Computed values

Crystal; Space group; Functional; Result
C20H14F4O4; P-1, #2; r2SCAN+rVV10; "mean Bader charge (C) 0.30 e; mean Bader charge (H) 0.10 e; mean Bader charge (O) -1.18 e; mean Bader charge (F) -0.69 e"
InRh5S8; F-43m, #216; r2SCAN meta-GGA; "mean Bader charge (In) 1.27 e; mean Bader charge (Rh) 0.58 e; mean Bader charge (S) -0.52 e"
Y2AlSi; Amm2, #38; r2SCAN meta-GGA; "mean Bader charge (Y) 1.50 e; mean Bader charge (Al) -0.51 e; mean Bader charge (Si) -2.49 e"
RaCuP2O7; P-1; r2SCAN+U; "mean Bader charge (Ra) 1.75 e; mean Bader charge (Cu) 1.33 e; mean Bader charge (P) 3.86 e; mean Bader charge (O) -1.54 e"
MnIrSi; Pnma, #62; r2SCAN meta-GGA; "mean Bader charge (Mn) 0.93 e; mean Bader charge (Ir) -2.05 e; mean Bader charge (Si) 1.12 e"
Ca4Au3Al; Pmm2; r2SCAN meta-GGA; "mean Bader charge (Ca) 1.37 e; mean Bader charge (Au) -1.72 e; mean Bader charge (Al) -0.34 e"
Zr3NiRu2Ga3; P-62m, #189; r2SCAN meta-GGA; "mean Bader charge (Zr) 1.55 e; mean Bader charge (Ni) -0.91 e; mean Bader charge (Ru) -1.57 e; mean Bader charge (Ga) -0.20 e"
Ba2BiAlS5; Pnma, #62; r2SCAN+rVV10; "mean Bader charge (Ba) 1.51 e; mean Bader charge (Bi) 1.35 e; mean Bader charge (Al) 2.33 e; mean Bader charge (S) -1.34 e"